missing O atom with 2 H atoms added, near the boundary of amorphous ZrO2 on amorphous Al2O3, 0.1 Å into the amorphous Al2O3 from interface 1
functional: HISS
remark: one site in one model; the passivant doesn't stay bonded at the defect; the defect moves or rebonds away from this site; its depth differs with its charge; the same calculation in HSE06 missed its lab check
+4/0 CTL referenced to the VBM of amorphous ZrO2: 4.03 eV